Calculated properties

## trigonal hafnium molybdenum selenide HfMoSe4 [P-3m1], (0001) biaxial strain, ε = +0.75%
PBE+D3(BJ) results
strain perpendicular to the (0001) plane: -0.306 %

## Ga4TeSe3 [P3m1], -0.5% biaxial strain in the (0001) plane
PBE+D3(BJ) results
strain perpendicular to the (0001) plane: 0.332 %

## trigonal GeBi2Sb2Te7 [P-3m1], (0001) biaxial strain, ε = -1.2%
rev-vdW-DF2 results
strain perpendicular to the (0001) plane: 1.326 %

## trigonal KAlMo2O8 (potassium aluminum molybdate) [P-3m1], (0001) biaxial strain, ε = +1.2%
DFT-PBE results
strain perpendicular to the (0001) plane: -1.020 %